Formula; Symmetry; Case; Functional; Remark; Result
Hf2S3Se; R3m; in the unit cell of Mo2S3Se; r2SCAN; -; DOS within ~0.4 eV of EF 0.384 states/eV per atom
ZrTi3Co2Si2; Pm; -; PET-OMat-S (machine-learned potential); -; V/N 15 Å3/atom
C18H4Cl4As4S4; P-1; -; r2SCAN+D3(BJ); doubtful; harmonic mean of the directional hole effective masses 2.479 m0
HgInPTe; R3m; -; PBEsol; -; bulk elastic modulus 52 GPa
Tl2AgSb; Amm2; pressure: 1 GPa; r2SCAN; -; "DOS within ~0.2 eV of EF 0.307 states/eV per atom; mean carrier speed at the Fermi energy 8.242 10⁵ m/s"
Ir5GaAl4; P4/mmm; -; PBEsol; -; "single-crystal elastic constant C33 350.8 GPa; single-crystal elastic constant C44 117.7 GPa; Poisson's ratio (Hill) 0.329; longitudinal sound speed in the polycrystalline material 5.146 km s⁻¹; transverse sound velocity vt of the polycrystalline aggregate 2.600 km s⁻¹; Debye characteristic temperature from elastic data 365.1 K"
Bi2Sb4Se9; P-1; -; HSE06+D3(BJ); doubtful: it includes the strain energy of another functional's geometry; ΔHf -0.3 eV/atom
Cr4NiGaC2; P-6m2; -; RPA@r2SCAN; -; ΔHf 0.0 eV/atom
Ga2Sb2STe5; -; sheet; r2SCAN; doubtful: it includes the strain energy of another functional's geometry; ΔHf -0.2 eV/atom
Mg2RhCuO6; R3; -; SCAN; -; DOS within ~0.2 eV of EF 0.541 states/eV per atom
Li2HgGeS2Se2; Fmm2; -2% biaxial strain in the (001) plane; G0W0+BSE; -; index of refraction n at a wavelength of 589 nm accounting for electron-hole attraction 2.598
MnIrO4; P2/m; -; PBEsol+DMFT; -; "maximum PM-phase persistent d-shell moment 3.062 μ_B; max. instantaneous d moment 3.256 μ_B"
Mg3Y3RhCuZn; P-62c; [1-100], [11-20] shear strain component = +3.38%; r2SCAN; -; "DOS within ~0.4 eV of EF 0.677 states/eV per atom; strain energy 1.823 meV atom⁻¹; stress in shear 0.832 GPa"
SrMg5P4; P-3m1; [11-20], [0001] shear strain component = +0.75%; HSE03; -; calculated direct band gap 2.467 eV
Zr2CrIr2CuGa2; P-4m2; -; PBEsol; -; ΔHf -0.5 eV/atom
AgHF2; P63/mmc; -; TASK; doubtful; harmonic mean of the directional hole effective masses 6.533 m0